{"compound": "3C-SiC", "system": "Cl substituting for C, total magnetic moment 0 μB for q = +3 and 1 μB for q = +2", "method": "DFT (r2SCAN)", "mass-weighted displacement ΔQ between the charge states (+3/+2) [amu^½ Å]": 0.30, "largest displacement of an atom between the charge states (+3/+2) [Å]": 0.02}